DFT results

clean Ru(0001) surface, reaction [C4H9S]* + AlMe2(OiPr) → Me* + [C4H9S]AlMe(OiPr)* (AlMe2(OiPr) = isopropoxodimethylaluminium) at a full inhibitor layer of butanethiol (bound by BuSH → C4H9S* + ½ H2; 5.7 per nm²), less one molecule per cell,, lateral cell area: 1.57 nm²
functional: r²SCAN+rVV10
Bader charge of the reacting Ru atom at the transition state: -0.41 e
Bader charge of the reacting S atom at the transition state: -0.38 e
Bader charge of the reacting Al atom at the transition state: 2.27 e
Bader charge of the reacting C atom at the transition state: -0.33 e

rutile TiO₂ codoped with 1 Al_Ti and 1 Ta_Ti per 8 f.u., lowest-energy configuration found, (101) film coherently strained to SnO₂, space group P1, ideal rutile axes
functional: PBEsol on r²SCAN+rVV10 geometries
remark: not checked against measurements; for one orientation of the dopants
mean Born dynamical charge of tantalum in the a direction: 6.63 e
average Z*_bb(Ta): 6.40 e
average Born effective charge of Ta along the c axis: 8.43 e
mean Born dynamical charge of oxygen in the a direction: -2.58 e
average Z*_bb(O): -2.56 e
average Born effective charge of O along the c axis: -3.33 e

Ga₂O₃ with an amorphous structure, O atom (bonded to 3 Ga; 2.27 Å from the defect) at an O vacancy (charge +2; the missing O was bonded to 3 Ga; nearest metals Ga at 1.7 Å, Ga at 2.0 Å, Ga at 2.0 Å, Ga at 3.0 Å and Ga at 3.5 Å)
functional: r2SCAN
remark: not checked against measurements; a learned potential made the glass; includes a lasting rearrangement of the glass; without the cell's charged background, about 0.2 eV higher per unit of positive charge; with the core hole its sign may differ
initial-state O 1s core-level binding energy shift relative to the O average in the defect-free film: 1.01 eV
O 1s BE shift (initial state only, same atom, defective minus pristine): 0.44 eV

polar o-ZrO₂ with 3.12% of the cations replaced by Zn and 1.56% of the O sites left vacant as compensation, no applied stress, random alloy modelled by one Zr₃₁ZnO₆₃ SQS, single-domain, axis convention: 1 the longest axis, 3 parallel to P on the fluorite-referenced branch
functional: HSE06
remark: not checked against measurements
elastic stiffness C11: 329 GPa
elastic stiffness C22: 386 GPa
elastic stiffness C33: 389 GPa
elastic stiffness C23: 128 GPa
elastic stiffness C13: 97 GPa
elastic stiffness C12: 125 GPa

m-HfO₂, W in an interstitial position (Wᵢ), charge -1, spin 1/2, about C1 symmetry, nucleus: O with 3 Hf at 2.10 to 2.17 Å and 1 W at 2.17 Å, 2.17 Å from the atom with the most spin
functional: r²SCAN on HSE06 geometries
remark: in a test radical the isotropic part was over 25% off the all-electron value
isotropic part of the ¹⁷O hyperfine tensor: -4.34 MHz
electron–nuclear dipolar coupling constant T for ¹⁷O (A∥ = A_iso + 2T): -2.67 MHz

gaseous tris(N,N'-diisopropylformamidinato)yttrium (Y(iPr-fmd)3), C atom (bonded to H, 2 N and Y; one of 3 alike), free molecule
functional: r²SCAN+rVV10
interatomic distance between bonded C and H atoms: 1.11 Å
interatomic distance between bonded C and N atoms: 1.32 Å
interatomic distance between bonded C and Y atoms: 2.73 Å

wurtzite GaN with Zn on 18.8% of the cation sites and compensating vacancies on 6.25% of the N sites, stress-free, one quasi-random Ga39Zn9N45 cell
functional: r²SCAN+rVV10
remark: the same calculation in HSE06 missed its lab check
calculated energy gap (counting any defect levels): 0.73 eV

InGaZnO₄ quenched into the amorphous state at 270 K ps⁻¹, O atom (bonded to 1 In, 1 Ga and 1 Zn; 2.97 Å from the defect) at interstitial H (charge +1; as a hydroxyl; nearest metals Zn at 2.5 Å, Ga at 2.6 Å, In at 2.6 Å, Zn at 2.9 Å and In at 3.1 Å)
functional: LAK on r²SCAN geometries
remark: such values missed their lab check; a learned potential made the glass
nuclear quadrupole coupling constant C_Q of ¹⁷O: -3.52 MHz

clean Cu(111) surface, RuO4 adsorbed on a full inhibitor layer of methanethiol (bound by MeSH → CH3S* + ½ H2; 6.1 per nm²), less one molecule per cell,, lateral cell area: 1.48 nm²
functional: transition-state theory on r²SCAN+rVV10
remark: not checked against measurements; the inhibitors move aside, over an unknown barrier; with estimated vibrations
activation energy of non-dissociative desorption at 250 °C (Arrhenius): 3.00 eV
log₁₀ of the Arrhenius prefactor for desorption of the intact molecule, in s⁻¹, at 250 °C: 17.0
150 °C rate constant for desorption as the intact molecule, as log10(k/s⁻¹): -18.7
250 °C rate constant for desorption as the intact molecule, as log10(k/s⁻¹): -11.9
350 °C rate constant for desorption as the intact molecule, as log10(k/s⁻¹): -7.3

polar orthorhombic (Pca21) ZrO2 with Cd on 6.25% of the cation sites and compensating vacancies on 3.12% of the O sites, stress-free, one quasi-random Zr30Cd2O62 cell, uniform polarization reversal with oxygen crossing the cation planes, through Pbcm
functional: HSE06 on r²SCAN+rVV10 geometries
remark: not checked against measurements
ΔE_sw (switching barrier): 154.3 meV per formula unit

gas-phase reaction [CuCl]2 → 2 CuCl
functional: ωB97M-V//PBE0-D3(BJ)
remark: not checked against measurements
dissociation enthalpy at 298 K: 207.2 kJ mol⁻¹
reaction Gibbs free energy at 298 K and 1 bar: 166 kJ mol⁻¹
reaction Gibbs free energy at 500 K and 1 bar: 137 kJ mol⁻¹
reaction Gibbs free energy at 700 K and 1 bar: 109 kJ mol⁻¹

dissociative attachment process e + NiO₂ → O⁻ + NiO in the gas phase
functional: PBE0-D3(BJ)//ωB97X-D3(BJ)
remark: not checked against measurements; a ground state's spin is unsure
thermochemical reaction threshold ΔE(0 K): 1.71 eV

hydroxylated (101) face of α-cristobalite SiO₂ with 4.9 OH nm⁻² present as single silanols, gain peak (mostly the O-H stretch of OH bonded to Si) in the infrared difference spectrum (after less before, reacting groups only, field normal to the surface, 20 cm-1 line width) of the step O-H* + SiH3(NiPr2) → O-SiH3* + HNiPr2, lateral cell size 1.6 nm²
functional: r²SCAN+rVV10
remark: not checked against measurements; the product may have lower forms
IR intensity gained per cell (single-line equivalent at equal height): 31 km/mol

zinc-blende AlAs (F4̄3m), Mg dopant on an Al site (Mg_Al), defects of charge -1, ignoring scattering from mobile carriers
functional: HSE06 (partly with r²SCAN force constants) + T-matrix and Boltzmann transport
remark: the same calculation in r2SCAN missed its lab check on dopants that give free carriers; the defect's scattering is probably a little low
lattice heat conductivity for 1 × 10¹⁷ defects per cubic centimetre at 300 K: 100 W/m-K
lattice thermal conductivity at 300 K for a defect concentration of 1 × 10¹⁸ cm⁻³: 98.7 W/m-K
κ_ph (T = 300 K, n_def = 1 × 10¹⁹ cm⁻³): 88.7 W/m-K
phonon thermal conductivity at 300 K and a defect density of 1 × 10²⁰ cm⁻³: 54.6 W/m-K
κ_lat(300 K) at a defect concentration of 1×10²¹ cm⁻³: 22.5 W/m-K

clean Rh(111) surface, surface Rh atom (bonded to 9 Rh, and to 2 C of the adsorbate; 0.1 Å above the adsorbate-free surface's top heavy atom; one of 2 alike) beside intact adsorbed aniline, adsorbate coverage of 1.01 per nm²
functional: r²SCAN on r²SCAN+rVV10 geometries
Bader charge on Rh in the ground state: 0.06 e
atoms-in-molecules (AIM) charge on Rh with the core vacancy present and its charge counted: -0.06 e

gas-phase proton-transfer reaction PtCl₂(CO)₂ + HCOOH → Pt(HCOO)Cl(CO)₂ + HCl
functional: transition-state theory with Eckart tunneling on CCSD(T)//ωB97X-D3(BJ)
remark: the same calculation in ωB97M-V missed its lab check on rates; its basis overbinds saddles with such heavy atoms, so the barrier is probably too low
log₁₀ of the rate coefficient in cm³ molecule⁻¹ s⁻¹ at 100 °C in the high-pressure limit: -20.9
log₁₀ of the rate coefficient in cm³ molecule⁻¹ s⁻¹ at 200 °C in the high-pressure limit: -19.6
log₁₀ of the rate coefficient in cm³ molecule⁻¹ s⁻¹ at 300 °C in the high-pressure limit: -18.8
log₁₀ of the rate coefficient in cm³ molecule⁻¹ s⁻¹ at 400 °C in the high-pressure limit: -18.2

amorphous mixed oxide of indium, gallium and zinc in the atomic proportions 1:1:4, O atom (neighbours Zn at 2.01 Å (which has 4 O), Zn at 2.03 Å (4 O), In at 2.14 Å (5 O), In at 2.22 Å (5 O)), defect-free, melt-quenched sample 1, broadened by 1 eV, energy scale aligned to the experimental peak of ZnO
functional: r²SCAN with a full core hole
remark: not checked against measurements; a learned potential made the glass
oxygen K-edge photoabsorption cross section at peak 1 of 2: 1.20 Mb
O K-edge XANES peak height (absolute cross section, 2nd of 2 peaks): 0.32 Mb

AlN (wurtzite), Be content 8.33% and Ti content 8.33% of cation sites, zero pressure, one Al₄₀Be₄Ti₄N₄₈ SQS
functional: r²SCAN+rVV10
remark: not checked against measurements
unit-cell parameter a: 3.107 Å
cell length c: 4.929 Å

amorphous ternary oxide containing gallium and zinc in a mole ratio of 5 to 1, O vacancy holding one H (charge 0; as H on metal; the missing O was bonded to 3 Ga; nearest metals Ga at 1.7 Å, Ga at 1.9 Å, Ga at 2.1 Å, Ga at 3.4 Å and Ga at 3.5 Å)
functional: HSE06
remark: not checked against measurements; a learned potential made the glass; it may ionize in a larger cell
energy relative to the average of the two neighboring charge states (positive if this form is never stable): 0.84 eV

Ge-doped polar orthorhombic (Pca2_1) ZrO₂ with Ge on 3.12% of the cation sites and uncompensated vacancies on 3.12% of the O sites, no applied stress, random alloy modelled by one Zr₃₁GeO₆₂ SQS, single-domain, axis convention: 1 the longest axis, 3 parallel to P on the fluorite-referenced branch
functional: r2SCAN
remark: not checked against measurements
elastic stiffness C11: 326 GPa
elastic stiffness C22: 350 GPa
elastic stiffness C33: 344 GPa
elastic stiffness C23: 117 GPa
elastic stiffness C13: 97 GPa
elastic stiffness C12: 126 GPa

ordered AlSb₀.₅As₀.₅ (P4̄m2), Mg in an interstitial position (Mgᵢ), alloy with an ordered atomic arrangement
functional: r²SCAN+rVV10 with HSE06 band edges
remark: a lower state may be missing; spin-orbit coupling matters here, and is left out
(+2/+1) thermodynamic transition level above the valence band edge: 1.19 eV
(+2/+1) thermodynamic transition level below the conduction band edge: 0.14 eV

diamond cubic Si, Bi substitutional (Bi_Si), net charge +1 per defect, number density 1 x 10^20/cm^3, scattering by free charge carriers excluded
functional: PBEsol (partly with r²SCAN force constants) + T-matrix and Boltzmann transport
remark: the same calculation in r2SCAN missed its lab check on dopants that give free carriers; from a small supercell, whose images affect the defect strongly
decrease in the lattice contribution to the thermal conductivity at 300 K: 62 %
thermal resistivity increment ΔW (300 K): 12 m K/kW

hydrogen interstitial near the interface between orthorhombic Hf₀.₅Zr₀.₅O₂(100) and amorphous Al₂O₃, 2.5 Å from interface 2 in a-Al₂O₃, bonded to 1 O for q = +1 and to 2 Al for q = -1
functional: HSE06
remark: one site in one model; one charge is only metastable; this method missed its lab check; includes rebonding
vertical level above valence band of orthorhombic Hf0.5Zr0.5O2 (charge 0 to +1): 0.56 eV
structural relaxation energy after vertical charging, q = 0 to q = +1: 5.51 eV
ΔQ between the relaxed geometries of charge states +1 and 0: 4.5 amu^½ Å

electron-induced heterolytic cleavage S₂Cl₂ → SSCl⁺ + Cl⁻ in the gas phase, parent molecule: disulfur dichloride
functional: PBE0-D3(BJ)//ωB97X-D3(BJ)
remark: not checked against measurements
thermochemical reaction threshold ΔE(0 K): 7.86 eV

amorphous ternary oxide containing indium and zinc in a mole ratio of 2 to 1, O atom (bonded to 4 In; 2.73 Å from the defect) at an O vacancy (charge 0; the missing O was bonded to 3 In; nearest metals In at 1.4 Å, In at 2.1 Å, In at 2.4 Å, In at 3.3 Å and In at 3.3 Å)
functional: HSE06 on r²SCAN geometries
remark: such values missed their lab check; a learned potential made the glass
nuclear quadrupole coupling constant C_Q of ¹⁷O: -3.52 MHz

fluorinated α-Al2O3(0001), with 15.3 F per nm², ligand transfer F* + HCOOH → HCOO* + HF, which hands HCOO to a top Al atom (originally bonded to 3 O and 3 F), 1.37 nm² cell
functional: r²SCAN+rVV10
remark: the ligand ends on another atom
O-Al distance in the product between the atoms that were meant to bond: 3.57 Å

wurtzite GaN, Cr dopant on a Ga site (Cr_Ga), charge 0, spin 3/2, about C1 symmetry, nucleus: Ga with 4 N at 1.94 to 1.95 Å, 3.21 Å from the atom with the most spin
functional: PBEsol on HSE06 geometries
remark: the isotropic part lacks core polarization
gallium-69 contact hyperfine constant: 50.5 MHz
b(⁶⁹Ga) (axial hf term, A∥ = a + 2b): 1.47 MHz

hexagonal La₂O₃ (P3̄m1), N dopant on an O site next to the O vacancy (N_O–V_O), charge +1, on the O site with 4 La at 2.37 to 2.45 Å and the O site with 6 La at 2.73 Å, atom: O with 6 La at 2.49 to 2.82 Å, 5.0 Å from the defect
functional: r2SCAN
ground-state Bader charge of O: -1.42 e

W(110)–monoclinic HfO₂(010)–W(110) junction with O added at an areal density of 5.6 nm⁻², O atom (bonded to 2 Hf at 2.09 to 2.21 Å and 2 W at 2.17 to 2.23 Å; 1.8 Å into the monoclinic HfO2(010) from the electrode's outer plane) in a stack
functional: r²SCAN ΔSCF
remark: atoms' shifts narrowly missed their lab check; one small model of the interface; the shift's zero is unsure by a few tenths of an eV
O 1s binding energy shift relative to the average in monoclinic HfO₂(010) at 3 to 5.5 Å from the metal: -0.10 eV

a free-standing (001) film of 8 cation layers cut from tetragonal (P42/nmc) ZrO2, indexed on a 3.6 × 3.6 × 5.2 Å cell, bare
functional: r²SCAN+rVV10
remark: not checked against measurements; the k-mesh can miss a band edge
EA (bulk band edge, mean of both faces): 3.57 eV

reactant complex of the gas-phase oxygen transfer Ru(tmm)(CO)2 + N2O → RuO(tmm)(CO)2 + N2, singlet; tmm: trimethylenemethane
functional: ωB97X-D3(BJ)
S − ΣS(free reactants) at 298 K, 1 bar: -150.9 J/(mol K)
additional inter-reactant Ru–N bond distance: 2.11 Å
MBO(Ru–N) for the additional bond between reactants 1 and 2: 0.20
Hirshfeld fragment charge (first reactant): -0.06 e

cubic CdS (F4̄3m), Ta dopant on a Cd site (Ta_Cd)
functional: r2SCAN
d_NN(Ta–S) at q = +1: 2.42 Å
off-centre displacement of the Ta atom at charge +1: 0.02 Å